Calculated properties

compound; space group; functional; DMC cohesive energy [eV/atom]
Y2ScZrO5N; P31m; diffusion Monte Carlo on cohesion (with LDA's fixed nodes); 7.24